{"compound": "clean (111) surface of copper", "system": "reaction [C6H6N]* + Si(NCO)4 → NCO* + [C6H6N]Si(NCO)3 at a full inhibitor layer of aniline (bound by aniline → C6H6N* + ½ H2; 5.4 per nm²), 1.48 nm² cell", "method": "rev-vdW-DF2//r2SCAN+rVV10", "remark": "not checked against measurements; a surface atom is drawn up, over an unknown barrier", "reaction energy (from the separated reactants to the adsorbed products) [eV]": 0.71}
{"compound": "clean (110) surface of tungsten", "system": "reaction Hf(NMe2)4 → C8H23HfN4* + H* (by C-H scission; Hf(NMe2)4 = tetrakis(dimethylamido)hafnium) at a full inhibitor layer of diethyl disulfide (bound by Et2S2 → 2 C2H5S*; 2.7 per nm²), 1.48 nm² cell", "method": "optB88-vdW//r2SCAN+rVV10", "remark": "not checked against measurements; a product has no bond to the surface, and might desorb; the inhibitors move aside, over an unknown barrier", "reaction energy (from the separated reactants to the adsorbed products) [eV]": 0.43}